{"compound": "VW3S8", "space_group": "#187", "method": "PBE+D3(BJ)", "electronic density of states near the Fermi level (within about 0.4 eV) [states/eV per atom]": 0.162, "spin polarization near EF [%]": -20.08, "largest on-site spin moment [Bohr magnetons]": 0.677}
{"compound": "NaTl-type ZnLi", "space_group": "#227", "method": "LDA (VWN)", "electronic density of states near the Fermi level (within about 0.2 eV) [states/eV per atom]": 0.304, "average electron speed at the Fermi level [10⁵ m/s]": 10.10}
{"compound": "MoWV2Te8", "space_group": "#156", "system": "-1% equibiaxial strain in (0001)", "method": "DFT-PBE", "calculated energy band gap [eV]": 0.00}
{"compound": "PtCoFe", "space_group": "#107", "method": "DFT-PBEsol", "crystal density [g/cm^3]": 13.81, "lattice parameter a [Å]": 2.686, "average distance from the Pt site to its 12 nearest neighbors [Å]": 2.656}
{"compound": "TiSSe", "space_group": "P3m1", "method": "HSEsol", "calculated energy band gap [eV]": 0.00}
{"compound": "WHfCGe", "space_group": "#160", "method": "MACE-MPA-0 (machine-learned potential)", "bulk modulus [GPa]": 162}
{"compound": "Ni3CoTi4Si4", "space_group": "#6", "method": "DFT-PBE", "lattice parameter a [Å]": 6.154, "b [Å]": 3.661, "lattice parameter c [Å]": 7.014, "crystal density [g/cm^3]": 5.663, "mean nearest-neighbor separation [Å]": 2.394, "lattice parameter β (conventional cell) [degrees]": 90.28}
{"compound": "GeSi2N4", "space_group": "#6", "system": "+2.25% shear deformation between [001] and [010]", "method": "DFT-PBEsol", "mean nearest-neighbor separation [Å]": 1.749, "minimum first-shell distance around Si [Å]": 1.724, "distance from Si to its farthest first-shell neighbor [Å]": 1.766}